First-principles data

According to r²SCAN, Ti6Co7 in R-3m, No. 166 has a nearest neighbours (Co–Co) of 2.36 Å, a nearest neighbours (Ti–Ti) of 2.58 Å and a nearest neighbours (Ti–Co) of 2.62 Å.
At the r2SCAN+rVV10 level, K2PaS3 in C2/m, No. 12 shows a nearest neighbours (Pa–S) of 2.76 Å and a nearest neighbours (K–S) of 3.04 Å.
At the r2SCAN+rVV10 level, C17H17N3O3 in P-1, No. 2 shows a nearest neighbours (H–N) of 1.03 Å, a nearest neighbours (C–H) of 1.08 Å, a nearest neighbours (C–O) of 1.23 Å, a nearest neighbours (C–N) of 1.28 Å and a nearest neighbours (C–C) of 1.38 Å.
At the r²SCAN level, Y6Se5S in C2/m shows a nearest neighbours (Y–S) of 2.66 Å and a nearest neighbours (Y–Se) of 2.87 Å.
At the r2SCAN+U+rVV10 level, RbCdCo2Br8 in R-3, No. 148 shows a nearest neighbours (Co–Br) of 2.37 Å, a nearest neighbours (Cd–Br) of 2.76 Å and a nearest neighbours (Rb–Br) of 3.72 Å.
According to r²SCAN, Ti2Rh2BiSb in Pm, No. 6 has a nearest neighbours (Ti–Rh) of 2.58 Å, a nearest neighbours (Rh–Sb) of 2.63 Å and a nearest neighbours (Rh–Bi) of 2.68 Å.
According to r²SCAN, ZrRhPtCu in Pmmm has a nearest neighbours (Pt–Cu) of 2.71 Å and a nearest neighbours (Zr–Rh) of 2.71 Å.
According to r²SCAN, EuCo9Si2 in I41/amd, No. 141 has a nearest neighbours (Co–Co) of 2.35 Å, a nearest neighbours (Co–Si) of 2.35 Å and a nearest neighbours (Eu–Co) of 3.06 Å.
At the r²SCAN level, LiYbBO3 in P21/c, No. 14 shows a nearest neighbours (B–O) of 1.38 Å, a nearest neighbours (Li–O) of 1.93 Å and a nearest neighbours (Yb–O) of 2.37 Å.
At the r²SCAN level, Hf2Ti3In2 in C2/m, No. 12 shows a nearest neighbours (Ti–Ti) of 2.82 Å, a nearest neighbours (Hf–Ti) of 2.95 Å and a nearest neighbours (Ti–In) of 2.95 Å.
At the r2SCAN+rVV10 level, BaSrCdSb2 in Cmc21 shows a nearest neighbours (Cd–Sb) of 2.89 Å, a nearest neighbours (Sr–Sb) of 3.27 Å and a nearest neighbours (Ba–Sb) of 3.46 Å.
According to r²SCAN, LaYPd4 in F-43m has a nearest neighbours (Pd–Pd) of 2.73 Å, a nearest neighbours (La–Pd) of 3.21 Å and a nearest neighbours (Y–Pd) of 3.21 Å.
At the r2SCAN+rVV10 level, C12H8N2O9P2VZn2 in P-1, No. 2 shows a nearest neighbours (H–C) of 1.08 Å, a nearest neighbours (N–C) of 1.32 Å, a nearest neighbours (C–C) of 1.36 Å, a nearest neighbours (P–O) of 1.51 Å, a nearest neighbours (V–O) of 1.59 Å and a nearest neighbours (Zn–O) of 1.89 Å.
At the r2SCAN+rVV10 level, Rb2CdGeBr6 in R-3, No. 148 shows a nearest neighbours (Cd–Br) of 2.75 Å, a nearest neighbours (Ge–Br) of 2.76 Å and a nearest neighbours (Rb–Br) of 3.44 Å.
At the r2SCAN+U level, SrMgCr(PO4)2 in P-1, No. 2 shows a nearest neighbours (P–O) of 1.51 Å, a nearest neighbours (Cr–O) of 1.98 Å, a nearest neighbours (Mg–O) of 2.06 Å and a nearest neighbours (Sr–O) of 2.50 Å.
According to r2SCAN+rVV10, C19H16N4O in Cc, No. 9 has a nearest neighbours (H–N) of 1.01 Å, a nearest neighbours (C–H) of 1.08 Å, a nearest neighbours (C–O) of 1.25 Å, a nearest neighbours (C–N) of 1.30 Å and a nearest neighbours (C–C) of 1.37 Å.